Simulation summary

Li2LuCu2Te4 (space group P-3m1)
functional: Meep, on r2SCAN+D4
wire-grid polarizer extinction ratio at 248 nm: 41.8 dB
TM transmittance of the wire-grid polarizer at 248 nm: 41 %

ZrIr₂CdBi₂ (space group I4̄2d, no. 122)
functional: Meep, on r2SCAN+rVV10
wire-grid polarizer extinction ratio at 248 nm: 35.0 dB
TM transmittance of the wire-grid polarizer at 248 nm: 45 %

NbV₃O₁₀ (space group P4, no. 75)
functional: Meep, on r2SCAN+U with the gap of HSE06
wire-grid polarizer extinction ratio at 248 nm: 42.8 dB
TM transmittance of the wire-grid polarizer at 248 nm: 40 %

MgZr₄N₆ (space group C2/m, no. 12)
functional: Meep, on r2SCAN with the gap of HSE06
wire-grid polarizer extinction ratio at 248 nm: 43.6 dB
TM transmittance of the wire-grid polarizer at 248 nm: 42 %

ordered Cs₂Mg₀.₅Zn₂.₅Te₄ (space group I222, no. 23)
functional: Meep, on r2SCAN with the gap of HSE06
remark: a lower bound
wire-grid polarizer extinction ratio at 248 nm: 66.1 dB

LiBa₂GaP₂H₂ (space group P4̄m2, no. 115), gap: HSE06, wavelength: 248, period: 100, width: 30, height: 150
functional: an index that was given by hand
remark: with an index that was given by hand
wire-grid polarizer extinction ratio at 248 nm: 50.6 dB
TM transmittance of the wire-grid polarizer at 248 nm: 40 %
thin-film refractive index (n) at λ = 248 nm: 2.87
k_film(248 nm): 1.68

NaLa₂BiSeS (space group P3̄m1, no. 164)
functional: Meep, on r2SCAN with the gap of HSE06
wire-grid polarizer extinction ratio at 248 nm: 54.3 dB
TM transmittance of the wire-grid polarizer at 248 nm: 41 %

CuVO₃ (space group R3c, no. 161)
functional: Meep, on r2SCAN+U with the gap of HSE06
wire-grid polarizer extinction ratio at 248 nm: 34.0 dB
TM transmittance of the wire-grid polarizer at 248 nm: 43 %

MgNb₂N₃ (space group P6₃/mmc, no. 194)
functional: Meep, on r2SCAN
wire-grid polarizer extinction ratio at 248 nm: 44.6 dB
TM transmittance of the wire-grid polarizer at 248 nm: 40 %

orthorhombic Bi₄Ti₃O₁₂ (space group Aea2, no. 41)
functional: Meep, on r2SCAN with the gap of HSE06
wire-grid polarizer extinction ratio at 248 nm: 14.6 dB
TM transmittance of the wire-grid polarizer at 248 nm: 45 %

ScHfIrPtSb₂ (space group R3m, no. 160)
functional: Meep, on r2SCAN+rVV10 with the gap of HSE06
wire-grid polarizer extinction ratio at 248 nm: 42.1 dB
TM transmittance of the wire-grid polarizer at 248 nm: 40 %

InTaS2 (space group P-6m2)
functional: Meep, on r2SCAN
wire-grid polarizer extinction ratio at 248 nm: 46.9 dB
TM transmittance of the wire-grid polarizer at 248 nm: 42 %